{"compound": "cubic perovskite cesium cadmium fluoride", "space_group": "Pm-3m, no. 221", "method": "a fit to the RPA's screening (on r²SCAN's bands)", "screening parameter μ [Å⁻¹]": 1.41}
{"compound": "iron gallium germanide (Fe6GaGe)", "space_group": "Fm-3m, no. 225", "method": "r2SCAN", "maximum atomic magnetic moment μ_max [μ_B]": 2.65, "volume magnetization μ0M [T]": 1.79, "absolute spin polarisation at the Fermi level [%]": 8, "lowest energy among non-FM spin configurations, referenced to FM [meV per magnetic atom]": 158}
{"compound": "Ni2Pt", "space_group": "I4/mmm", "method": "r2SCAN", "V/N [Å³ per atom]": 12.3}
{"compound": "tantalum aluminum boride (TaAl2B4)", "space_group": "R-3m, no. 166", "system": "(0001) slab", "method": "r2SCAN", "work function [eV]": 4.41}
{"compound": "Zn2GaF7", "space_group": "P-1", "method": "r2SCAN", "theoretical electronic band gap [eV]": 4.81}
{"compound": "mercury scandium hafnium nitride (Hg4Sc3Hf6N8)", "space_group": "P-3m1, no. 164", "method": "r2SCAN", "theoretical electronic band gap [eV]": 0.00}
{"compound": "SrNi2Zn3 intermetallic", "space_group": "P4/nmm, no. 129", "method": "r²SCAN+rVV10", "G-modulus [GPa]": 16, "Young modulus [GPa]": 42}
{"compound": "KBaHO", "space_group": "P4/nmm, no. 129", "method": "r2SCAN", "E_f [eV/atom]": -1.51}
{"compound": "Cu6HfWTe4Se4 (100)", "space_group": "F-43m, no. 216", "method": "r2SCAN", "VBM depth below vacuum [eV]": 4.61}
{"compound": "platinum gallium silicide (PtGaSi)", "space_group": "R-3m, no. 166", "system": "(01-12) slab", "method": "r2SCAN", "surface energy γ [J m⁻²]": 0.94}
{"compound": "Sc9V6C14", "space_group": "C2/m", "system": "interstitial H", "method": "r2SCAN", "E_bind (single H interstitial) [eV]": 1.18, "V(host + one H atom) − V(host) [Å3]": -1.2, "change in total magnetization of the cell upon insertion of one H atom [μ_B]": 0.00}
{"compound": "cesium monouranate", "space_group": "Cmmm, no. 65", "method": "r²SCAN+rVV10", "net magnetization [μB per atom]": 0.00}
{"compound": "Sr3Cu4Tc2O5S4", "space_group": "C2/m", "method": "HSE06", "theoretical electronic band gap [eV]": 0.70}
{"compound": "ZnAl3", "space_group": "Pm-3m", "system": "(211) surface", "method": "r2SCAN", "surface energy γ [J m⁻²]": 0.96}
{"compound": "potassium calcium gold arsenide (K2CaAu3As3)", "space_group": "P63/mmc, no. 194", "method": "r2SCAN", "E_f [eV/atom]": -0.64}
{"compound": "Cs2InRhTe2Se2", "space_group": "R-3m, no. 166", "method": "r²SCAN+rVV10", "density [g/cc]": 6.13, "decomposition energy (negative if stable) [meV atom⁻¹]": 92, "E_coh [eV/atom]": 3.42}
{"compound": "ordered W0.75Mo0.25", "space_group": "Fm-3m, no. 225", "method": "r2SCAN", "V/N [Å³ per atom]": 15.8}
{"compound": "TiNb2Al3 intermetallic", "space_group": "P4/mmm, no. 123", "method": "r2SCAN", "net magnetization [μB per atom]": 0.00}
{"compound": "palladium tin telluride (PdSnTe4)", "space_group": "P2/m, no. 10", "method": "r²SCAN+rVV10", "net magnetization [μB per atom]": 0.00}
{"compound": "ordered Cd0.25Zn0.75O (110)", "space_group": "Pmn21, no. 31", "method": "r²SCAN+rVV10", "surface energy γ [J m⁻²]": 1.26}
{"compound": "lanthanum(III) molybdate (102)", "space_group": "P-421m, no. 113", "method": "r2SCAN", "remark": "perhaps lowered by a distortion", "surface energy γ [J m⁻²]": 0.58}
{"compound": "PdIn14Ge6S28", "space_group": "P1, no. 1", "method": "r²SCANh", "V/N [Å³ per atom]": 23.4}
{"compound": "CdZn2Sn3N6", "space_group": "Pc", "system": "(120) surface", "method": "r²SCAN+rVV10", "remark": "may be polar", "surface energy γ [J m⁻²]": 1.73}
{"compound": "SeS", "space_group": "R-3", "method": "r2SCAN", "density [g/cc]": 3.17, "decomposition energy (negative if stable) [meV atom⁻¹]": 38, "E_coh [eV/atom]": 2.70, "experiment": "SeS (phase not stated): density 3.056 g/cm³ (273 K)"}
{"compound": "radium lanthanum oxide (RaLa2O4)", "space_group": "Pnma, no. 62", "method": "r2SCAN", "V/N [Å³ per atom]": 18.5}
{"compound": "zirconium tantalum nitride (ZrTaN3)", "space_group": "Cmcm, no. 63", "system": "(011) slab", "method": "PBEsol", "VBM depth below vacuum [eV]": 5.84}
{"compound": "gold titanium tungsten oxide (Au2TiWO6)", "space_group": "C2, no. 5", "system": "(20-1) slab, on: cation", "method": "r²SCAN+U", "cation-site NH3 adsorption energy [eV]": -1.46}
{"compound": "ThTeSe", "space_group": "Pnma", "method": "r²SCAN+rVV10", "net magnetization [μB per atom]": 0.00}
{"compound": "MgSeO3·2H2O", "space_group": "P21/c, no. 14", "method": "r2SCAN", "density [g/cc]": 2.92, "decomposition energy (negative if stable) [meV atom⁻¹]": -5, "E_coh [eV/atom]": 3.92}
{"compound": "Zn5Al9 intermetallic", "space_group": "R-3m, no. 166", "system": "(0001) slab", "method": "the study of adsorption in HSE06 (starting from r²SCAN's structures)", "HSE06 ΔE_ads(Cl) [eV]": -0.72}
{"compound": "Ti5Si3N (10-12)", "space_group": "P63/mcm, no. 193", "method": "r2SCAN", "surface energy γ [J m⁻²]": 2.28}
{"compound": "cesium thorium iridium silicide (CsThIr3Si3)", "space_group": "P4/nmm, no. 129", "method": "r²SCAN+rVV10", "E_f [eV/atom]": -0.89}